Simulation summary

Within r²SCAN, MgZnAl4 in Pmmm is found to have a unscreened plasma energy of free electrons of 9.83 eV, a least unscreened plasma energy over polarisations of 9.03 eV, a lowest plasmon of 14.59 eV, a plasmonic quality −ε1/ε2 at 633 nm of 1.3, a sunlight absorbed by an opaque piece of 12 % and a daylight through a 10 nm film of 9 %.

TiMo4Al in C2/m was studied in r²SCAN, where its unscreened plasma energy of free electrons equals 4.30 eV, its least unscreened plasma energy over polarisations equals 3.41 eV, its lowest plasmon equals 22.43 eV, its sunlight absorbed by an opaque piece equals 40 %, its daylight through a 10 nm film equals 15 % and its width of hyperbolic range equals 0.00 eV.

Within r²SCAN, monoclinic ZrAgNaSe3 in P21/m, monoclinic is found to have a field gradient Vzz (Na) of 0.38 ×10²¹ V/m², a field gradient's asymmetry (Na) of 0.35, a quadrupole coupling size (Na) of 0.951 MHz, a highest NQR line (Na) of 0.485 MHz, a field gradient Vzz (Ag) of -2.33 ×10²¹ V/m² and a field gradient's asymmetry (Ag) of 0.89.

triclinic CrPO4F in P-1, triclinic was studied in r2SCAN+U, where its elastic constant (C45) equals 21.1 GPa, its elastic constant (C46) equals 6.2 GPa and its elastic constant (C56) equals 9.5 GPa.